Calculated properties

## bare Ru(0001), surface Ru atom (bonded to H and 9 Ru; level with the adsorbate-free surface's top heavy atom; one of 2 alike) beside reacted SiH2(NEt2)2 (split into C8H20N2Si (on Ru) and 2 × H (on Ru)), coverage 0.63 per nm²
RPBE ΔSCF on r²SCAN+rVV10 geometries results
remark: its lab check passed, but had no case like this; other products may be lower
core-level Ru 3d5/2 binding energy (from the Fermi level, calibrated to one measured line): 279.63 eV
core-level Ru 3d5/2 binding-energy shift (relative to the substrate's own line): -0.36 eV